First-principles data

Ge(111), with one H on each top Ge atom, after adsorbing 9.6 H per nm², 1.25 nm² cell; HSE06//r2SCAN+rVV10 (remark: a rebuilt layer, which a real surface needn't reach; r2SCAN+rVV10 missed its lab check on level shifts); VBM of the upper half of the slab vs. vacuum -5.04 eV; conduction band minimum of the slab's upper half relative to vacuum -3.47 eV